crystal & system & method & remark & work function of the bare surface [eV] \\
\hline
bare Al(111) & ordered monolayer of the phosphonic acid C10H6F17O3P (R-PO(OH)2 → RPO3H* + ½ H2, R = 1H,1H,2H,2H-perfluorodecyl), 2.42 molecules per nm², 1 per cell & BEEF-vdW on rev-vdW-DF2 geometries & not checked against measurements & 4.29 \\